First-principles data

When GeGa4Te7 (P-3m1, trigonal) is calculated with GGA-PBEsol, the density of electronic states g(E) within roughly 0.4 eV on either side of the Fermi level is 0.449 states/eV per atom.
We ran LAK on the ruthenium palladium nickel silicide Ru4PdNi3Si4 (Pm, monoclinic) (ε_[010] = -1%, uniaxial) and found that its density of electronic states g(E) within roughly 0.4 eV on either side of the Fermi level is 0.647 states/eV per atom.
When NbSSe (P-3m1, trigonal) (ordered, space group P-3m1, 15% unlike pairs) is calculated with r²SCAN (remark: doubtful), the density of electronic states g(E) within roughly 0.4 eV on either side of the Fermi level is 0.682 states/eV per atom.
We ran r²SCAN+rVV10 on CaMn2Pb2 intermetallic (I4/mmm, tetragonal) (↑↓↑↓ spin stacking of (100) planes) and found that its density of electronic states g(E) within roughly 0.4 eV on either side of the Fermi level is 0.528 states/eV per atom and its maximum spin magnetic moment on a single atom is 4.026 Bohr magnetons.
When Sb3AlB2P6 (Cm, monoclinic) (in the Ga3AlB2P6 lattice) is calculated with GGA-PBE, the density of electronic states g(E) within roughly 0.4 eV on either side of the Fermi level is 0.349 states/eV per atom.
When AuCu3Sn4 (C2) is calculated with PBE+D3(BJ), the density of electronic states g(E) within roughly 0.4 eV on either side of the Fermi level is 0.336 states/eV per atom.
When the cobalt palladium silicide CoPd6Si (P4/mmm, tetragonal) is calculated with GGA-PBEsol, the density of electronic states g(E) within roughly 0.4 eV on either side of the Fermi level is 1.035 states/eV per atom and the maximum spin magnetic moment on a single atom is 2.100 Bohr magnetons.
When the zinc nickel oxide ZnNi2O4 (Fd-3m, cubic) (spin polarisation off) is calculated with DFT-LDA (remark: doubtful), the density of electronic states g(E) within roughly 0.4 eV on either side of the Fermi level is 0.825 states/eV per atom.